First-principles data

## MgCuP(11-20) surface [P6₃mc], 3.9 Å thin film
DFT-HSE06 results
calculated E_gap: 0.9 eV

## ordered Hf₀.₅Ti₀.₅C [Pmmn]
DFT-HSE06 results
calculated E_gap: 0.0 eV

## SrTiP₂O₈ [C2/c]
B3LYP results
calculated widest gap in the density of states around E_F: 4.722 eV
calculated ε(lowest unoccupied) − ε(highest occupied): 4.722 eV
measured: SrTiP2O8 (phase not stated): optical gap 3.6 eV (UV absorption edge, UV-Vis absorption)

## LaCoNiAs₂ [I-4m2]
SevenNet-0 (machine-learned potential) results
mean atomic volume: 17 Å3/atom